Computed values

Calculations on ZnBeI4 (I222) with r²SCAN shifted to the HSE06 gap+SOC yield an onset of direct absorption at 1 per μm of 4.21 eV, a computed onset above band gap of 0.48 eV, an onset of direct absorption at 10 per μm of 4.48 eV, a direct absorption at 589 nm of 0.00 per μm and an efficiency of an ideal solar cell 0.5 μm thick by direct absorption of 0.0 %.

Calculations on S2 Se1 Te1 Y4 (P2/m, No. 10) with DFT-HSE06 yield a computed band gap of 0.00 eV.